Simulation summary

- orthorhombic IrPtGeSi (space group Pmn21): PET-OMat-S (machine-learned potential) heat of formation -0.6 eV/atom
- monoclinic Rb2CAs2 (space group C2/m): optB86b-vdW heat of formation 0.0 eV/atom
- cubic KCaCoH6 (space group F-43m): PBEsol heat of formation -0.4 eV/atom
- monoclinic RbCs2K2F5 (space group C2/m): LDA (remark: doubtful: it includes the strain energy of another functional's geometry) heat of formation -2.9 eV/atom
- orthorhombic BaMg2SeS2 (space group Immm): optB88-vdW heat of formation -1.8 eV/atom
- cubic Y3SiC (space group Pm-3m): AM05 heat of formation -0.5 eV/atom
- AlB2-type zirconium boride (space group P6/mmm): MS-PBEl heat of formation -1.0 eV/atom [lab value: formation enthalpy = -326.6 kJ/mol (AlB2 type (C32))]
- tetragonal Mo5Nb3 (space group P4/mmm): PET-OMAD-S (machine-learned potential) heat of formation -0.1 eV/atom